First-principles data

Q: What does WC give for Li2AgHF2 (P-3m1) ((0001) biaxial strain, ε∥ = +3%, ε⊥ = 0)?
A: The E_strained − E_unstrained is 7.130 meV atom⁻¹ and the mean in-plane normal stress in the tension-positive convention is 3.445 GPa.

Task: estimate the r²SCAN+rVV10 result for WMoO6 (Pmn21) (+1% biaxial strain in the (010) plane).
Answer: hole conductivity effective mass (directional harmonic mean) 1.794 m₀, E_strained − E_unstrained 2.238 meV atom⁻¹ and mean in-plane normal stress in the tension-positive convention 3.001 GPa